Calculated properties

| Compound | Case | Functional | Remark | Isotropic HFCC of ⁶⁷Zn [MHz] | Smallest-magnitude principal value of the ⁶⁷Zn hyperfine tensor [MHz] | Principal ⁶⁷Zn HFCC (middle in magnitude) [MHz] | Principal ⁶⁷Zn HFCC (largest in magnitude) [MHz] |
|---|---|---|---|---|---|---|---|
| low-density amorphous InGaZnO₄ (4.75 g/cm³) | Zn atom (neighbours O at 1.85, 1.88 and 1.89 Å; nearest metal Zn at 2.73 Å; 2.55 Å from the defect) at an O vacancy with two H 3.0 Å away (charge +1; as H2; the missing O was bonded to 1 Ga and 2 Zn; the metals nearest to the vacant site are Ga at 1.8 Å, Zn at 2.6 Å, Zn at 2.8 Å, In at 3.1 Å and Ga at 3.7 Å) | r²SCAN | not checked against measurements; a learned potential made the glass; the structure isn't a minimum in HSE06; the isotropic part lacks core polarization; this form is never the stable one in HSE06 | -2.3 | 0.4 | -2.5 | -4.6 |
| amorphous In-Ga-Zn oxide (In:Ga:Zn = 4:2:3) | Zn atom (neighbours O at 1.96, 1.97, 1.97 and 1.98 Å; nearest metal Ga at 3.04 Å; 4.7 Å from the defect) at an O vacancy holding one H (charge 0; as H on metal; the missing O was bonded to 2 In and 2 Zn; nearest metals In at 1.9 Å, Zn at 2.2 Å, In at 2.3 Å, Zn at 2.3 Å and In at 3.3 Å) | r²SCAN | not checked against measurements; a learned potential made the glass; the isotropic part lacks core polarization; this form is never the stable one in HSE06 | 11.0 | 10.0 | 10.7 | 12.3 |